Simulation summary

compound & system & functional & remark & result \\
\hline
chlorine-passivated Si(100)-2×1 surface with one chlorine atom on each dimer atom & etch step (*Ge)2(*SiCl)SiCl + HCl(g) → (*Ge)(*SiCl)SiCl2 + *GeH (HCl breaking the Si-Ge back bond; Ge in place of two of the site's Si neighbours), 1.18 nm² surface cell & rev-vdW-DF2//r2SCAN+rVV10 & r2SCAN+rVV10 missed its lab check on barriers & activation barrier (from the adsorbed state) 1.53 eV; transition-state energy (relative to the separated reactants) 1.38 eV; reverse barrier 1.14 eV; overall barrier (largest rise from any state to a later one) 1.53 eV \\
methylated amorphous SiO$_{2}$ with 2.8 × 10¹⁴ Si-CH$_{3}$/cm² and 1.4 × 10¹⁴ OH/cm² (SiOCH model) & reaction O-H* + Ta(NtBu)(NMe2)3 → O-Ta(NHtBu)(NMe2)3* (Ta(NtBu)(NMe2)3 = (tert-butylimido)tris(dimethylamido)tantalum), 1.45 nm² supercell & ωB97M-V//r2SCAN+rVV10 & r2SCAN+rVV10 missed its lab check on barriers; one patch of a glass that a learned potential made; the slab may have a lower form & activation barrier (from the adsorbed state) 0.49 eV; transition-state energy (relative to the separated reactants) -0.75 eV \\
bare (100) face of TiN & reaction Mo(cht)(CO)3 → C10H7MoO3* + H* (by C-H scission, with the H going to the surface's N; Mo(cht)(CO)3 = tricarbonyl(cycloheptatriene)molybdenum), 1.16 nm² supercell & r2SCAN+rVV10 & this method missed its lab check on barriers; the adsorbed molecule has a nearly broken bond & activation barrier (from the adsorbed state) 1.74 eV \\
bare WC(0001), ending in W & etch step CH3F(g) → CH2 (on 3 W) + F (on 1 W) + H (on 3 W) (CH3F breaking its C-F bond), 0.88 nm² surface cell & r2SCAN+rVV10 & not checked against measurements; the saddle may be that of another motion & activation barrier (from the adsorbed state) 0.86 eV; transition-state energy (relative to the separated reactants) 0.39 eV; reverse barrier 3.29 eV; overall barrier (largest rise from any state to a later one) 0.86 eV \\
β-Si3N4(0001) with 6.0 NH2 and 6.0 NH per nm² & etch step (*N)2(*NH)SiH + H2O(g) → (*N)2(*NH)Si(OH) + H2(g) (H2O replacing H), 1.50 nm² cell & RPBE//r2SCAN+rVV10 & r2SCAN+rVV10 missed its lab check on barriers & activation barrier (from the adsorbed state) 2.15 eV; transition-state energy (relative to the separated reactants) 2.01 eV; reverse barrier (from the adsorbed products) 2.94 eV \\
amorphous HfO2 with 6.7 OH per nm² & reaction O-H* + Ru(EtCp)(NC4H4) → O-Ru(EtCp)* + pyrrole (Ru(EtCp)(NC4H4) = (ethylcyclopentadienyl)(pyrrolyl)ruthenium), 1.19 nm² cell & HSE06-D3(BJ)//r2SCAN+rVV10 & r2SCAN+rVV10 missed its lab check on barriers; one patch of a glass that a learned potential made & activation barrier (from the adsorbed state) 1.93 eV; transition-state energy (relative to the separated reactants) -0.19 eV \\
m-ZrO$_{2}$(-111) hydroxylated with 4.5 bridging OH nm⁻² & reaction O-H* + Ru(dmbd)(CO)3 → O-Ru(CO)3(dmbd·H)* (Ru(dmbd)(CO)3 = tricarbonyl(2,3-dimethylbutadiene)ruthenium), 1.33 nm² supercell & ωB97M-V//r2SCAN+rVV10 & r2SCAN+rVV10 missed its lab check on barriers; a higher saddle may lie on the way; a lower path may exist & activation barrier (from the adsorbed state) 1.77 eV; transition-state energy (relative to the separated reactants) 0.74 eV \\
2×1-reconstructed clean Si(001) & reaction Si2H6(g) → Si2H5* + H* (dissociative adsorption; Si2H5 goes to the Ge atom and H to the Si atom) at neighbouring atoms of two dimers in one row (bare Si and bare Ge), 2.36 nm² surface cell & RPBE//r2SCAN+rVV10 & r2SCAN+rVV10 missed its lab check on barriers; a state with two lone dangling bonds may have a lower, spin-polarized form & activation barrier (from the adsorbed state) 0.39 eV; transition-state energy (relative to the separated reactants) 0.55 eV; reverse barrier 1.47 eV; overall barrier (largest rise from any state to a later one) 0.55 eV \\
bare molybdenum(110) & reaction AlEt3 → AlEt2* + Et* (AlEt3 = triethylaluminium), 1.12 nm² supercell & r2SCAN+rVV10 & this method missed its lab check on barriers & activation barrier (from the adsorbed state) 0.11 eV; transition-state energy (relative to the separated reactants) -2.50 eV \\
bare ruthenium(0001) & reaction Ta(NtBu)(NMe2)3 → Ta(NMe2)3* + NtBu* (Ta(NtBu)(NMe2)3 = (tert-butylimido)tris(dimethylamido)tantalum), 1.01 nm² supercell & optB88-vdW//r2SCAN+rVV10 & r2SCAN+rVV10 missed its lab check on barriers; crowded by its periodic images & activation barrier (from the adsorbed state) 0.78 eV; transition-state energy (relative to the separated reactants) -2.54 eV \\
4H-polytype SiC(0001) covered by H & reaction SiH2Cl2(g) + H* → SiH2Cl* + HCl(g) (exchange with a surface group; the two bonds swap partners) at a surface Si atom, 0.98 nm² surface cell & ωB97M-V//r2SCAN+rVV10 & not checked against measurements & activation barrier (from the adsorbed state) 3.33 eV; transition-state energy (relative to the separated reactants) 3.07 eV; reverse barrier (from the adsorbed products) 2.19 eV; overall barrier (largest rise from any state to a later one, desorption included) 3.33 eV \\
OH-covered amorphous Al$_{2}$O$_{3}$ (7.2 nm⁻²) & etch step *Al + *OH + HBr(g) → *Al-Br + H2O(g) (HBr turning OH into H2O), 1.11 nm² surface cell & RPBE//r2SCAN+rVV10 & not checked against measurements; a higher saddle may lie on the way; a lower path may exist; one patch of a glass that a learned potential made; other bonds change too; the saddle covers only a later part of the step; the surface is metastable, as it has a lower form & activation barrier (from the start of the path) -0.04 eV; transition-state energy (relative to the separated reactants) 0.12 eV \\
Ir(111), with a quarter layer of O in fcc hollows (2×2) & reaction Ru(EtCp)2 → C14H17Ru* + H* (dissociative adsorption), 1.02 nm² surface cell & RPBE//r2SCAN+rVV10 & r2SCAN+rVV10 missed its lab check on barriers; a higher saddle may lie on the way & activation barrier (from the adsorbed state) 0.97 eV; transition-state energy (relative to the separated reactants) 1.45 eV; reverse barrier 0.25 eV; overall barrier (largest rise from any state to a later one) 1.45 eV \\
hydrogen-passivated Ge(100)-2×1 surface with one hydrogen atom on each dimer atom & etch step (*Ge)2(*GeH)GeF + HCl(g) → (*Ge)2GeClF + *GeH2 (HCl breaking the Ge-Ge dimer bond), 1.28 nm² surface cell & r2SCAN+rVV10 & this method missed its lab check on barriers & activation barrier (from the adsorbed state) 1.41 eV; transition-state energy (relative to the separated reactants) 1.05 eV; reverse barrier 1.86 eV \\